Calculated properties

LAK on r2SCAN geometries gives an O atom (neighbours Ga at 1.87 Å (which has 3 O), Ga at 1.91 Å (4 O), In at 2.21 Å (5 O); 1.79 Å from the defect) at an O vacancy holding one H (charge 0; as H on metal; the missing O was bonded to 3 In and 1 Ga; nearest metals Ga at 1.7 Å, In at 2.0 Å, In at 2.3 Å, In at 2.5 Å and Ga at 3.4 Å) in InGaZnO4 in the amorphous phase (remark: not checked against measurements; a learned potential made the glass; this form is never the stable one in HSE06) a ¹⁷O a_iso of -74.0 MHz, an oxygen-17 principal hyperfine parameter A of smallest magnitude of -64.7 MHz, a ¹⁷O hyperfine coupling A_yy (intermediate-magnitude principal value) of -65.3 MHz and a ¹⁷O HFC tensor principal value of greatest magnitude of -92.1 MHz.